NaInSn2Sb4 in I-4 was studied in r2SCAN, where its net magnetic moment μ equals 0.00 μB/atom. Within r2SCAN+rVV10, tetragonal Ba$_{2}$PbI$_{3}$F$_{3}$ in P4/nmm, #129 is found to have a net magnetic moment μ of 0.00 μB/atom.